First-principles data

amorphous oxide of In and Zn in the atomic ratio 1:5, O atom (neighbours Zn at 1.98 Å (which has 4 O), Zn at 2.01 Å (4 O), Zn at 2.02 Å (4 O), Zn at 2.14 Å (4 O), Zn at 2.24 Å (4 O); 2.37 Å from the defect) at an O vacancy (charge +2; the missing O was bonded to 4 Zn; nearest metals Zn at 1.7 Å, Zn at 2.4 Å, Zn at 2.7 Å, Zn at 2.9 Å and In at 3.1 Å) / LAK ΔSCF on r2SCAN geometries (remark: not checked against measurements; a learned potential made the glass; includes a lasting rearrangement of the glass; without the cell's charged background, about 0.2 eV higher per unit of positive charge) / core-electron binding energy shift ΔCEBE of O 1s from the O mean in the defect-free film 0.51 eV
amorphous form of Ga2O3, O atom (neighbours Ga at 1.88 Å (which has 4 O), Ga at 1.93 Å (4 O), Ga at 1.94 Å (5 O); 2.36 Å from the defect) at an O vacancy (charge 0; the missing O was bonded to 3 Ga; nearest metals Ga at 1.5 Å, Ga at 1.6 Å, Ga at 2.1 Å, Ga at 3.2 Å and Ga at 3.4 Å) / HSE06 ΔSCF on r2SCAN geometries (remark: not checked against measurements; a learned potential made the glass) / core-electron binding energy shift ΔCEBE of O 1s from the O mean in the defect-free film 0.20 eV
hydroxyl-covered hexagonal La2O3(0001) bearing 10.0 OH groups per square nanometer, surface O atom (bonded to H and 2 La; accepting an H bond from O, donating an H bond to Cl; level with the adsorbate-free surface's top heavy atom) beside reacted SiHCl3 (split into Cl2HSi (on O) and Cl (on La)), adsorbed at a surface density of 0.83 × 10¹⁴ per cm² / PBEsol ΔSCF on r2SCAN+rVV10 geometries (remark: its lab check passed, but had no case like this; one of several forms of this termination; the surface is metastable, as it has a lower form; the substrate's O line converged slowly; other products may be lower; a little less sure, as it converged slowly) / E_B(O 1s) − E_B(substrate O 1s) 2.25 eV
cubic Y2O3 (Ia-3), Ca_Y–Si_Y center, charge 0, on the Y site with 6 O at 2.25 to 2.33 Å, atom: O with 1 Si at 1.67 Å, 2 Y at 2.53 to 2.55 Å and 1 Ca at 2.78 Å, 1.7 Å from the defect / r2SCAN ΔSCF (remark: such values missed their lab check) / O 1s binding energy shift with respect to the pristine bulk 0.76 eV / initial-state contribution to the O 1s core-level shift relative to the perfect crystal 0.37 eV / final-state relaxation contribution to the O 1s BE shift from the perfect-lattice value 0.39 eV